- Fe interstitial inside the layer of free-standing monolayer 2H-MoSe2: HSE06 (remark: the same atoms are lower as another defect; may be a broken-symmetry spin state; such sites, shapes and spins missed their lab check) total spin magnetization for charge state -1 1 μB
- gaseous Zn(OH)⁻, singlet, anion of: hydroxozinc: ωB97X-D3(BJ) d(Zn–O) 1.961 Å
- pristine AlN(10-10) surface, etch step *NH2 + *NH → *N + NH3(g) (NH3 forming from NH2 and a neighbouring NH; once the site has reacted with 3 HCl), simulation cell with a 0.93 nm² cross-section parallel to the surface: ωB97M-V//r2SCAN+rVV10 (remark: not checked against measurements; the initial surface may have a lower form) E_a 3.34 eV, E_a,rev (from the adsorbed products) 0.50 eV
- 3C-CSi (F-43m), point defect Cd_C, defect conc. 1E20/cm3, q = +1, 3 unpaired e⁻, excl. free-carrier scattering: r2SCAN + T-matrix and Boltzmann transport (remark: this method missed its lab check on dopants that give free carriers; leaves out scattering by the defect's spin or reorientation) ⟨τ_ph-def⁻¹⟩ at 2 THz (mass difference only) 1.1 ns⁻¹, ⟨τ_ph-def⁻¹⟩ at 3 THz (mass difference only) 8.6 ns⁻¹, ⟨τ_ph-def⁻¹⟩ at 4 THz (mass difference only) 62 ns⁻¹, ⟨τ_ph-def⁻¹⟩ at 6 THz (mass difference only) 330 ns⁻¹, ⟨τ_ph-def⁻¹⟩ at 8 THz (mass difference only) 86 ns⁻¹, ⟨τ_ph-def⁻¹⟩ at 12 THz (mass difference only) 72 ns⁻¹
- amorphous In-Ga oxide (In:Ga = 1:5), Ga atom (bonded to 4 O; 2.72 Å from the defect) at interstitial H (charge -1; as a hydroxyl; nearest metals Ga at 2.5 Å, Ga at 2.5 Å, Ga at 2.7 Å, Ga at 3.0 Å and Ga at 3.1 Å): HSE06 on r2SCAN geometries (remark: such values missed their lab check; a learned potential made the glass; metals trap two of the electrons, and in HSE06 such forms are almost never as stable as charge +1; includes a lasting rearrangement of the glass) ⁷¹Ga NMR quadrupolar coupling parameter C_Q 21.4 MHz
- substitutional I at a top-layer Si site of the Si-terminated tetragonal MoSi2(112) surface, I moves off-site on relaxation: RPBE on rescaled rev-vdW-DF2 geometries (remark: the same calculation in rev-vdW-DF2 missed its lab check on pure metals) reaction energy for substituting I for Si, consuming HI(g) and yielding ½ H2(g) and Si(s) -0.11 eV, segregation energy ΔE_seg referenced to a like site 4.4 Å beneath the surface (negative values favour this site) -4.50 eV
- F-covered monoclinic HfO2(-111), 18.3 F atoms/nm², reaction HfBr2* + F* + SiBr4(g) → HfBr3* + SiFBr3(g) at a top Hf atom (originally bonded to already come out onto the surface, 6.3 Å from its site, and has 6 F), reconstructed surface, 1.31 nm² cell: RPBE//r2SCAN+rVV10 (remark: not checked against measurements; the surface has many rebuilt forms, and lower ones may exist; the surface is metastable, as it has a lower form) ΔE_rxn for the ligand-uptake step -0.08 eV
- the reaction CH3C(CH)O* → CH3C(C)O* + H* on Mo(321): rev-vdW-DF2 (remark: not checked against measurements) energy of reaction with all species adsorbed separately -0.74 eV
- the reaction Zn(C2H5)F* → ZnF* + C2H5* on Rh(111): rev-vdW-DF2 (remark: the saddle is mainly another motion than the bond's breaking) transition-state Zn–C bond length for the bond being broken 2.03 Å, modulus of the imaginary harmonic frequency of the transition structure on a rigid slab 59 cm^-1, net Bader charge on the adsorbate in the activated complex -0.05 e, zero-point energy correction to the forward activation energy -0.02 eV
- Pca2₁ Hf0.5Zr0.5O2 with Sc on 6.25% and W on 3.12% of the cation sites, zero stress, single Zr15Hf14Sc2WO64 SQS, single domain, axis 1 ∥ long axis, axis 3 ∥ P (fluorite reference): PBEsol (remark: not checked against measurements) elastic stiffness coefficient c44 (Voigt notation) 84 GPa, elastic stiffness coefficient c55 (Voigt notation) 84 GPa, elastic stiffness coefficient c66 (Voigt notation) 122 GPa
- SiHMe3 adsorbed on a free monolayer of MoS2, with one top S in 16 missing, coverage 0.72 per nm², intact: r2SCAN+rVV10 closest-contact distance between adsorbate H and surface Mo atoms not bonded to each other 3.53 Å
- Co at the Σ7 (111) twist grain boundary in fcc Cu, 0.86 solute atoms per nm²: r2SCAN (remark: this method missed its lab check; the solute's site lies off the boundary plane) energy change on moving the solute from its most stable bulk Cu site to the most stable segregation site (negative if bound) 0.00 eV
- Mo in place of one Pd atom in the top plane of the Pd(111) surface: rev-vdW-DF2 (remark: this method missed its lab check on pure metals) energy to replace one palladium atom with molybdenum using the elemental solids as reservoirs -0.43 eV, segregation energy ΔE_seg referenced to a like site 4.5 Å beneath the surface (negative values favour this site) 0.84 eV
- a free-standing (001) film of 6 cation layers cut from polar orthorhombic (Pca21) ZrO2, polar axis c, with 1 × (O replaced by NH) on each face per 27 Å² cell, faces named by its polarization as cut: LDA on r2SCAN+rVV10 geometries (remark: not checked against measurements) total energy of the corresponding bulk phase relative to the bulk m-phase (P21/c) 40.1 meV per cation
- single Rh adatom on free-standing monolayer h-BN with one B monovacancy under 2% biaxial tensile strain: rev-vdW-DF2 on r2SCAN+rVV10 geometries (remark: the same calculation in r2SCAN+rVV10 missed its lab check) −ΔE_ads at the most stable site, relative to the free atom 9.01 eV, E_TS (through-sheet penetration, free atom = 0) -6.96 eV, energy relative to an adatom on the pristine sheet at its deepest site -7.54 eV, energy change from an adatom on the pristine sheet to the transition state for crossing the sheet -5.49 eV
- Sn substituting for Cu at the (101)[010] symmetric tilt grain boundary in θ-CuAl2, boundary loaded with 1.08 solute atoms per nm²: PBEsol (remark: not checked against measurements; a lower structure of the clean boundary exists) minimum E_seg with respect to an equivalent bulk CuAl2 site (negative if bound) -0.27 eV
- dissociation of adsorbed Nb(N(CH3)2)5 into adsorbed Nb(N(CH3)2)4 and N(CH3)2 on Si-terminated NbSi2(10-12): optB88-vdW//rev-vdW-DF2 (remark: this method puts whole depositions too far uphill) energy of reaction with all species adsorbed separately -2.23 eV
- Si in place of one Al atom 2.5 Å below the Al/Sc-terminated Al3Sc(111) surface: rev-vdW-DF2 (remark: this method missed its lab check on pure metals) energy to replace one aluminum atom with silicon using the elemental solids as reservoirs -0.04 eV, segregation energy ΔE_seg referenced to a like site 4.9 Å beneath the surface (negative values favour this site) -0.14 eV
- the aqueous cleavage of the Ge-H bond of GeH(GeH3)2-H (a cluster model of germanium) by acid hydrolysis with H3O⁺, 3 further explicit waters, etchant at 1 mol/L, direct path with no adduct: ωB97M-V/C-PCM//B3LYP-D4 (remark: this method missed its lab check) reactant-complex free energy at 25 °C, referenced to the free reactants 57.8 kJ mol⁻¹, relative Gibbs free energy of the TS for Ge–O formation, Ge–H cleavage and 2 H transfers at 25 °C (separated reactants = 0) 148.2 kJ mol⁻¹, relative free energy of the product complex (PC) at 25 °C, with the sum of the isolated reactants set to zero 45.3 kJ mol⁻¹
- Ir (Fm-3m), point defect B_i, minimum-energy position, 6 Ir around B, α-B (rhombohedral) as the B source: RPBE on rescaled r2SCAN geometries (remark: the same calculation in r2SCAN missed its lab check on heats of solution) dissolution energy neglecting zero-point vibrations 0.79 eV
- amorphous In-Ga-Zn oxide (In:Ga:Zn = 1:1:2), O atom (bonded to 2 In and 2 Zn; 3.91 Å from the defect) at an O vacancy holding two H (charge 0; as two H on metals; the missing O was bonded to 1 In, 1 Ga and 2 Zn; nearest metals In at 1.9 Å, Zn at 2.4 Å, Zn at 2.4 Å, Ga at 2.7 Å and Zn at 3.4 Å): LAK on r2SCAN geometries (remark: such values missed their lab check; a learned potential made the glass; includes a lasting rearrangement of the glass) ¹⁷O quadrupolar coupling constant C_Q -2.91 MHz
- LiF(100), reaction Li* + F* + PMe3(g) → Li vacancy + LiF(PMe3)(g) at a top Li atom (originally bonded to 5 F), 1.18 nm² cell: r2SCAN+rVV10 (remark: not checked against measurements) net reaction energy per atom removed 3.50 eV
- the aqueous cleavage of the Si-F bond of SiH3-F by water (helped by HF), 3 further explicit waters, etchant at 1 mol/L, associative path: LC-ωPBE-D3(BJ)/SMD//B3LYP-D4 (remark: this method missed its lab check; the change with temperature is unreliable) log10 k (Eyring, per bond, k in s⁻¹, 80 °C, 1 M etchant) 2.7
- TaN (P-6m2), free-standing 0.92 nm diameter [2-1-10] nanowire, 18 atoms per repeat, as Ta9N9: r2SCAN (remark: magnetic here, unlike the bulk, perhaps spuriously; functionals differ widely on its moments) highest atom-resolved magnetic moment 0.60 μB, minimum atomic magnetic moment m_min (negative when opposite to the largest moment) -0.08 μB, summed site magnetic moments Σm_i per 18-atom cell 0.94 μB
- InGaZnO4 in a low-density amorphous state at 5.53 g/cm³, O atom (neighbours Ga at 1.94 Å (which has 4 O), Zn at 2.04 Å (4 O), In at 2.26 Å (4 O), In at 2.32 Å (6 O); 2.91 Å from the defect) at an O vacancy holding one H (charge +1; as H on metal; the missing O was bonded to 2 In and 1 Zn; nearest metals In at 1.9 Å, In at 2.0 Å, In at 3.2 Å, Zn at 3.4 Å and In at 3.4 Å): r2SCAN (remark: such values missed their lab check; a learned potential made the glass; includes a lasting rearrangement of the glass; the sign means little, as η is near 1) ¹⁷O quadrupolar coupling constant C_Q -3.32 MHz, quadrupole asymmetry parameter η 1
- one Ta adatom on free-standing monolayer h-BN with a Stone-Wales defect, where the adatom comes to rest after approaching the upper face: r2SCAN+rVV10 (remark: this method missed its lab check; the atom heals the defect) height relative to the layer mid-plane (negative below) 1.75 Å
- SiHCl3* dissociation to SiHCl2* + Cl* on Si-terminated PtSi(011) (cell axes ordered b < a < c): rev-vdW-DF2 (remark: this method missed its lab check; the saddle is mainly another motion than the bond's breaking) activation energy (E_a) relative to the adsorbed reactant state 0.47 eV, saddle-point energy with respect to the gaseous reactant 0.10 eV
- Si(100)-(2×1) with every dimer capped by one OH and one H, the OH groups aligned on one side of the row, Hf atom (in C9H24HfN3; bonded to 3 N, and to O of the surface) of the adsorbed product of the step O-H* + Hf(NEtMe)4 → O-Hf(NEtMe)3* + HNEtMe, surface concentration Γ = 0.85 nm⁻²: HSE06 ΔSCF on r2SCAN+rVV10 geometries (remark: its lab check passed, but had no case like this; its calibration, in a metal, may not carry over; the product may have lower forms; less sure, as electrons probably drifted into a level that the hole pulls down; less sure for a transition metal in a compound) Hf 4f7/2 core-electron binding energy (CEBE) from the adsorbate-free substrate's vacuum level on a scale anchored to one measured line 20.06 eV
- beta-N4Si3, point defect Ag_i, μ_tot(q = -1) = 0 μB, μ_tot(q = -2) = 1 μB: r2SCAN (remark: one charge is never the lowest (negative U); one vibration describes it poorly; such barriers missed their lab check, and real ones can be far lower) classical barrier for electron capture at charge state -1 (configuration-coordinate diagram) 0.65 eV
- reaction Ru(C6H6)(chd)* + O* → Ru(cyclo[CH2CHCHCHCHCH])(C6H6)* + OH* on Ru(0001), chd: 1,3-cyclohexadiene: harmonic transition-state theory on RPBE//rev-vdW-DF2 log10 of the forward rate coefficient in s⁻¹ per surface site at 200 °C, for unit coverages of the reactants -4.4, log10 of the forward rate coefficient in s⁻¹ per surface site at 300 °C, for unit coverages of the reactants -1.4, log10 of the forward rate coefficient in s⁻¹ per surface site at 400 °C, for unit coverages of the reactants 0.8, log10 of the reverse rate constant in s⁻¹ at 300 °C, per site at unit coverages -4.6
- interstitial In in amorphous Ta2O5, q = +3, midgap Fermi level, mean over the most stable site in each supercell: DD-PBE0 on r2SCAN geometries (remark: not checked against measurements; a learned potential made the glass) E_sol (ref. free In atom) -4.10 eV
- clean (0001) surface of cobalt, O atom (bonded to 3 Co of the surface; one of 2 alike) of reacted O2 (split into 2 × O (on Co)), surface concentration Γ = 1.19 nm⁻²: r2SCAN ΔSCF on r2SCAN+rVV10 geometries (remark: not checked against measurements; other products may be lower) XPS chemical shift of O 1s vs. O bonded to 2 H in H2O(g) (adsorbate-free surface work function added) -5.68 eV, initial-state O 1s CLS vs O bonded to 2 H in H2O(g), after adding Φ of the adsorbate-free surface 0.72 eV, screening contribution ΔE_scr to the O 1s XPS shift from O with 2 H nearest neighbours in H2O vapour, after adding the surface's pre-adsorption work function -6.40 eV